{"compound": "Mo2SSe3", "space_group": "Cm", "system": "sheet, 1 layer", "method": "PBE+D3(BJ)", "energy of cleavage [J/m^2]": 0.55}
{"compound": "lonsdaleite (C)", "space_group": "P63/mmc", "system": "(10-11) surface, 12.5 Å film, hydrogen-capped", "method": "PBE+D3", "remark": "doubtful: it includes the strain energy of another functional's geometry", "surface energy referenced to the bulk and molecular H2 [J/m^2]": -0.886}